First-principles data

crystal  symmetry  case  theory  result  observed
SnPtS3Se  Cm  -  rVV10  min. optical phonon freq. at Γ (imag. as negative) 84.73 cm-1  -
monoclinic Cu$_{2}$Te  C2/m  -  r2SCAN+D3(BJ)  min. optical phonon freq. at Γ (imag. as negative) 63.36 cm-1  -
orthorhombic Al$_{2}$In$_{2}$N$_{3}$P  Pmm2  -  GGA-PBEsol  min. optical phonon freq. at Γ (imag. as negative) 78.60 cm-1  -
rhombohedral Cd$_{7}$Se$_{5}$Te$_{2}$  R3m  -  Stillinger-Weber (force field)  min. optical phonon freq. at Γ (imag. as negative) 26.22 cm-1  -
trigonal Co$_{2}$CuNi$_{3}$  P$\bar{3}$m1  -  PET-OMat-S (machine-learned potential)  min. optical phonon freq. at Γ (imag. as negative) 28.30 cm-1  -
rhombohedral ordered Mg$_{0.5}$Zn$_{0.5}$Se  R$\bar{3}$m  -  PET-MAD-S 1.6 (machine-learned potential)  min. optical phonon freq. at Γ (imag. as negative) 63.96 cm-1  -
orthorhombic Au$_{2}$HfPd$_{3}$  Cmmm  -  r²SCAN  min. optical phonon freq. at Γ (imag. as negative) 82.44 cm-1  -
tetragonal As$_{2}$Ba$_{2}$OSr$_{2}$  I4/mmm  -  GGA-PBEsol  min. optical phonon freq. at Γ (imag. as negative) 56.77 cm-1  -
Sc2B  P-3m1  -  r2SCAN+D3(BJ)  min. optical phonon freq. at Γ (imag. as negative) 196.1 cm-1  -
tetragonal PdPtSn$_{4}$  P4/mmm  -  GGA-PBEsol  min. optical phonon freq. at Γ (imag. as negative) 67.74 cm-1  -
Li3Sc3Ag3Al2Ga  Imm2  +1% biaxial strain in the (001) plane  PET-MAD-S 1.6 (machine-learned potential)  min. optical phonon freq. at Γ (imag. as negative) 50.44 cm-1  -
tetragonal GaHfZr  P4/nmm  -  GGA-PBEsol  min. optical phonon freq. at Γ (imag. as negative) 76.60 cm-1  -
9R-ZnS  R3m  -  r2SCAN+D3(BJ)-ATM  min. optical phonon freq. at Γ (imag. as negative) 65.39 cm-1; one-third of the trace of the high-frequency dielectric tensor 5.402; n$_{∞}$ (orientational average) 2.324; optical birefringence (extraordinary minus ordinary) 0.016  ZnS (cubic, F-43m): electronic permittivity 5.13; ZnS (phase not stated): refractive index 2.36 (optical region); ZnS (wurtzite, P63mc): size of the birefringence 0.004 (single crystal, at 1400 nm)
hexagonal Pt$_{5}$W  P$\bar{6}$2m  uniaxial ε_[1$\bar{1}$00] = +3%, ε$_{⊥}$ = 0  r²SCAN  min. optical phonon freq. at Γ (imag. as negative) 60.55 cm-1  -
2H-Se$_{2}$W  P6$_{3}$/mmc  biaxial ε$_{∥}$ = +0.75%, (0001) plane  rev-vdW-DF2  min. optical phonon freq. at Γ (imag. as negative) 22.20 cm-1  -
CdSn3O4  Amm2  -  r2SCAN+rVV10  min. optical phonon freq. at Γ (imag. as negative) 74.41 cm-1  -
ScRbO2  R-3m  -  GGA-PBEsol  min. optical phonon freq. at Γ (imag. as negative) -107.8 cm-1  -
orthorhombic ordered NbAs$_{0.125}$P$_{0.875}$  Cmm2  at p = 12 GPa  GGA-PBEsol  min. optical phonon freq. at Γ (imag. as negative) 94.60 cm-1  -
ZrGeO4  I41/a  -  PET-MAD-S 1.6 (machine-learned potential)  min. optical phonon freq. at Γ (imag. as negative) 164.5 cm-1  -
LaIr  R-3m  on the lattice of LaCo  PET-OMat-S (machine-learned potential)  min. optical phonon freq. at Γ (imag. as negative) 74.41 cm-1  -
hexagonal SSeTi  P6$_{3}$mc  -  HSE06+D3(BJ)  min. optical phonon freq. at Γ (imag. as negative) 34.48 cm-1  -
rhombohedral BGa$_{2}$InP$_{4}$  R3m  -  GGA-PBEsol  min. optical phonon freq. at Γ (imag. as negative) 49.42 cm-1  -
rhombohedral BrCa$_{2}$LiO$_{2}$  R$\bar{3}$m  -  GGA-PBEsol  min. optical phonon freq. at Γ (imag. as negative) 70.67 cm-1; one-third of the trace of the high-frequency dielectric tensor 3.444; n$_{∞}$ (orientational average) 1.856; optical birefringence (extraordinary minus ordinary) -0.111  -
tetragonal AsLaRu$_{2}$Si  I4mm  at p = 6 GPa  GGA-PBEsol  min. optical phonon freq. at Γ (imag. as negative) 130.1 cm-1  -